PBEsol on rescaled r2SCAN geometries predicts that P at a vacancy trap on the N sublattice of MoN (molybdenum mononitride) [Pnma, No. 62] (P coordinated by 6 Mo and 6 N) (remark: not checked against measurements; the small cell strains the interstitial, raising its energy) has a binding energy of interstitial phosphorus to the vacancy excluding ZPE (positive for attraction) of 4.33 eV and a zero-point-corrected vacancy binding energy E_bind of interstitial P (ZPE from r2SCAN, positive when binding is favorable) of 4.32 eV.